DFT results

Calculations on the reaction O-H* + HfCp(OMe)3 → O-Hf(C5H5)(OMe)2* + MeOH (HfCp(OMe)3 = (cyclopentadienyl)trimethoxohafnium) at a full inhibitor layer of aniline (bound by aniline + OH* → C6H6N* + H2O; 4.2 per nm²) on amorphous HfO2 with 6.7 OH per nm² (1.19 nm² cell) with rev-vdW-DF2//r2SCAN+rVV10 (remark: not checked against measurements; a surface atom is drawn up, over an unknown barrier; one patch of a glass that a learned potential made) yield a reaction energy to the adsorbed products, relative to the separated reactants of 0.88 eV and a net reaction energy with reactants and products at infinite separation of 1.38 eV. With r2SCAN+rVV10, we obtain for the reaction O-H* + Ru(cymene)(chd) → O-Ru(chd)(cymene·H)* (Ru(cymene)(chd) = (1,3-cyclohexadiene)(p-cymene)ruthenium) on O-terminated TiN(111) with 1 ML O on the sites of the next N layer and H on 1/3 of the O atoms (0.93 nm² of surface per supercell) (remark: this method missed its lab check on barriers; crowded by its periodic images; from a constrained structure, not a true saddle) an activation energy E_a referenced to the adsorbed state of 1.36 eV. With transition-state theory on ωB97M-V//r2SCAN+rVV10, we obtain for the reaction O-H* + HfCp(NMe2)3 → O-Hf(C5H5)(NMe2)2* + HNMe2 (HfCp(NMe2)3 = (cyclopentadienyl)tris(dimethylamido)hafnium) at a full inhibitor layer of (dimethylamino)dimethyl(octyl)silane (bound by SiMe2(nOct)(NMe2) + H* → SiC10H23* + C2H7N; 2.8 per nm²) on amorphous SiO2 with 4.1 OH per nm² (1.45 nm² cell, gas at 10 Pa) (remark: not checked against measurements; from a constrained structure, not a true saddle; one patch of a glass that a learned potential made; the slab has a lower form; with estimated vibrations) a log10[k(250 °C)/s⁻¹] for the adsorbed precursor state reacting of -33.5. With transition-state theory on rev-vdW-DF2//r2SCAN+rVV10, we obtain for tetrakis(ethylmethylamido)hafnium adsorbed on a full inhibitor layer of aniline (bound by aniline → C6H6N* + ½ H2; 2.7 per nm²) on bare W(110) (1.48 nm² cell) (remark: not checked against measurements; with estimated vibrations) a log10 of the rate coefficient for molecular desorption in s⁻¹ at 150 °C of 11.3. Calculations on the reaction [C4H9S]* + Ta(NtBu)(NMe2)3 → NMe2* + [C4H9S]Ta(NtBu)(NMe2)2* (Ta(NtBu)(NMe2)3 = (tert-butylimido)tris(dimethylamido)tantalum) at a full inhibitor layer of butanethiol (bound by BuSH → C4H9S* + ½ H2; 6.1 per nm²), less one molecule per cell, on clean Cu(111) (1.48 nm² of surface per supercell) with r2SCAN+rVV10 (remark: not checked against measurements; a product has no bond to the surface, and might desorb; a surface atom is drawn up, over an unknown barrier) yield a reaction energy to the adsorbed products, relative to the separated reactants of 2.02 eV and a net reaction energy with reactants and products at infinite separation of 4.20 eV. Calculations on tricarbonyl(trimethylenemethane)ruthenium adsorbed on a full inhibitor layer of butyltrihydroxysilane (bound by Si(nBu)(OH)3 → SiC4H11O3* + ½ H2; 5.1 per nm²) on clean Ru(0001) (1.57 nm² of surface per supercell) with r2SCAN+rVV10 yield a shortest oxygen–hydrogen distance, from the molecule to an inhibitor of 2.65 Å, a z(Ru, precursor) − z(top heavy atom, undisturbed layer) of 2.0 Å and an adsorbate net charge from Bader analysis of -0.01 e.